Computed values

[HSE06] PtV2Te6, Sb substituting for Te (next to 1 Pt and 2 V) in a sheet, 1 in 18: substitutional energy = 0.93 eV
[SevenNet-l3i5 (machine-learned potential)] Rh2MnSc (Fm-3m, cubic) (remark: without LO-TO splitting): highest-frequency Γ mode without LO–TO splitting = 197 1/cm